MACE-MPA-0 (machine-learned potential) predicts that Al₃Ba₃Ge₂Si [R32] has a ΔE_f of -0.45 eV/atom.

DFT-PBE gives the (100) surface of TaWMo [Fmm2] (4.7 Å film) a surface energy σ of 3.65 J/m2.

DFT (LDA) gives the (010) surface of FeNiB2 [Pmn21] (10.4 Å film) (remark: doubtful) a calculated E_gap of 0.00 eV.

PBE+D3(BJ) gives Nb₂O₃PdS₃ [Cm] an average interlayer spacing of 5.498 Å.

DFT (LDA) gives a (11-20)-oriented AlAs₄In₂Sc surface [P3m1] (8.4 Å slab) a calculated E_gap of 1.20 eV.

HSE06@PBE predicts that a (110)-oriented zincblende SZn surface (11.6 Å slab) has a calculated E_gap of 3.41 eV. When bulk SZn (sphalerite, F-43m) is measured, the band gap is 3.6 eV.

PBE+D3(BJ) predicts that a neutral interstitial H atom (Hᵢ) in NbS₂ [P6₃/mmc] (24-atom host supercell, Nb-rich regime) has an E_form of -0.48 eV.

DFT-PBEsol gives a P dopant on a Ge site (PGe) in C₃GeSi₄ [P-43m] (1/4 substitution) an average DOS within approximately ±0.4 eV of the Fermi level of 0.050 states/eV per atom.

PBE+D3(BJ) gives an isolated sheet of Hf₃S₁₀Zr₂ [C2/m] (2 ML) a cleaving energy of 0.43 J/m2.

PET-MAD-S 1.6 (machine-learned potential) predicts that AuGe₄Pd₃Sr₂ [C222] has an incompressibility of 78 GPa.

revPBE gives the (111) surface of L12 AuCu3 [Pm-3m] (6.5 Å film) an E_vac − E_F of 4.58 eV.

DFT-PBE gives a (100)-oriented HfO₆Sr₂Zr surface [I4/m] (8.7 Å slab) an E_vac − E_VBM of 5.82 eV.